Simulation summary

1. Ni₆AuIn₄Bi [P6̄m2]: r²SCAN near-Fermi-level density of states (DOS, window half-width ≈ 0.4 eV) 0.522 states/eV per atom
2. Zr₂AuC [P6₃/mmc]: GGA-PBEsol near-Fermi-level density of states (DOS, window half-width ≈ 0.4 eV) 0.692 states/eV per atom
3. VPt₂Pd [P4/mmm], neutral Vac_Pd center, 32 atoms/cell: r²SCAN+rVV10 near-Fermi-level density of states (DOS, window half-width ≈ 0.4 eV) 0.852 states/eV per atom, spin polarisation in the vicinity of the Fermi level 59.85 %, M_tot per cell 10.08 μB, maximum local spin moment 1.811 μB
4. Ta₄FeP [P4/mcc], Ni_Fe center, 1 in every 4 substituted: r²SCAN near-Fermi-level density of states (DOS, window half-width ≈ 0.4 eV) 0.707 states/eV per atom
5. kotulskite (PdTe) [P63/mmc], Cl substituting for Te, 1 in 16: SCAN+rVV10 near-Fermi-level density of states (DOS, window half-width ≈ 0.4 eV) 0.509 states/eV per atom
6. Nb3MoCo8 [P3m1], neutral N interstitial, 36-atom cell: GGA-PBEsol near-Fermi-level density of states (DOS, window half-width ≈ 0.4 eV) 1.381 states/eV per atom, M_tot per cell 0.001 μB, maximum local spin moment 0.000 μB
7. HfFePd₆ [P4/mmm]: r²SCAN near-Fermi-level density of states (DOS, window half-width ≈ 0.4 eV) 0.499 states/eV per atom, spin polarisation in the vicinity of the Fermi level -20.10 %, maximum local spin moment 3.687 μB
8. Zr₃TiTe₈ [C2/m]: vdW-DF3-opt2 near-Fermi-level density of states (DOS, window half-width ≈ 0.4 eV) 0.390 states/eV per atom
9. Co₃Cu₂Al₂ [R3m], Ir_Co center (site 1 of 3), 8.33% Ir substitution: r²SCAN near-Fermi-level density of states (DOS, window half-width ≈ 0.4 eV) 0.600 states/eV per atom, spin polarisation in the vicinity of the Fermi level -44.54 %, M_tot per cell 19.86 μB, maximum local spin moment 2.008 μB
10. 1T-titanium ditelluride [P3̄m1]: HISS near-Fermi-level density of states (DOS, window half-width ≈ 0.4 eV) 0.233 states/eV per atom
11. Ti₆IrPd [Pm3̄], Cu_Ir center, 1 in every 4 substituted: SG4 near-Fermi-level density of states (DOS, window half-width ≈ 0.4 eV) 1.323 states/eV per atom
12. Nb₂V₃Fe [R3̄m], Zn_Fe center, 1 in every 4 substituted: HSE06 near-Fermi-level density of states (DOS, window half-width ≈ 0.4 eV) 0.529 states/eV per atom
13. h-TiAl₂, Ag_Ti center, 12.5% Ag substitution: WC near-Fermi-level density of states (DOS, window half-width ≈ 0.4 eV) 0.483 states/eV per atom
14. Sc3Rh [Pnma], Lu substituting for Sc (12-fold site), 1 in 24: SOGGA near-Fermi-level density of states (DOS, window half-width ≈ 0.4 eV) 1.059 states/eV per atom
15. ScPtGa [P6̄m2], neutral Bᵢ center, 36 atoms/cell: TASK (remark: doubtful: the cells may differ in a second way, such as a distortion that only some of them made, so their differences needn't come from the stated change) near-Fermi-level density of states (DOS, window half-width ≈ 0.4 eV) 0.397 states/eV per atom
16. ScFeAl2 [P4/mmm], neutral Sc-on-Al antisite, 32-atom cell: HSE06 near-Fermi-level density of states (DOS, window half-width ≈ 0.4 eV) 0.356 states/eV per atom, spin polarisation in the vicinity of the Fermi level 15.28 %, M_tot per cell 20.87 μB, maximum local spin moment 2.470 μB